Simulation summary

Task: estimate the r²SCAN+rVV10 result for Sm6IrBr10 (P-1, no. 2).
Answer: E_form -1.9 eV per atom

Q: What does r²SCAN give for Sr2PdIrO6 (C2/m, no. 12)?
A: The zz component of the Ir electric-field-gradient tensor in its principal axis system is -19.7 ×10²¹ V/m² and the asymmetry parameter η of the Ir EFG tensor is 0.18.

Q: What does r²SCAN give for SrSc2Pt2 (I4/mmm, no. 139)?
A: The zz component of the Pt electric-field-gradient tensor in its principal axis system is -29.4 ×10²¹ V/m² and the asymmetry parameter η of the Pt EFG tensor is 0.00.

Task: estimate the r²SCAN + SOC result for AgMnSnSe4 (Imma, no. 74).
Answer: Mn orbital moment for magnetization along the c axis 0.021 μB and orbital contribution to the Mn magnetic moment with spins oriented along the a axis 0.014 μB

Task: estimate the r²SCAN+U result for K2TlNi3F12 (R-3m, no. 166).
Answer: asymmetry parameter η of the Ni EFG tensor 0.29

Task: estimate the r²SCAN result for CaMg4Au (Pmma, no. 51).
Answer: absolute value of the nuclear quadrupole coupling constant of gold 66.3 MHz and highest zero-field quadrupole resonance frequency of the Au nuclei 35.1 MHz

Q: What does HSE06 + SOC give for electrons in the conduction band of MoCr2Si6 (C222, no. 21)?
A: The S at carrier concentration 1e+18 cm⁻³ and T = 900 K is -536 μV/K, the S at carrier concentration 1e+19 cm⁻³ and T = 900 K is -565 μV/K, the S at carrier concentration 1e+20 cm⁻³ and T = 900 K is -373 μV/K and the S at carrier concentration 1e+21 cm⁻³ and T = 900 K is -199 μV/K.

Task: estimate the r²SCAN+rVV10 result for Zn (0001) on MgSiN2 (100) (β-NaFeO2 structure) (remark: this method failed its lab check).
Answer: metal–substrate work of adhesion Wa (not exceeding 2σ_metal) 1.02 J/m²